crystal & system & method & remark & result \\
\hline
reactant complex of the gas-phase oxidative addition Ru(Me-amd)2(CO) + NH3 → RuH(Me-amd)2(NH2)(CO) & singlet; Me-amd: N,N'-dimethylacetamidinate & r2SCAN-D4//ωB97X-D3(BJ) & not checked against measurements & enthalpy relative to the separated reactants at 298 K -98.2 kJ/mol \\
OH-terminated α-cristobalite SiO2(101) bearing 4.9 single Si–OH groups per square nanometer & C atom (bonded to 3 C and Mg; one of 2 alike) of intact adsorbed Mg(EtCp)2, adsorption density 0.61 nm⁻² & r2SCAN+rVV10 & - & minimum bond distance r_min(C–C) 1.42 Å; maximum bond distance r_max(C–C) 1.50 Å; C–Mg bond length 2.40 Å; height relative to the topmost heavy atom of the surface before adsorption 2.5 Å \\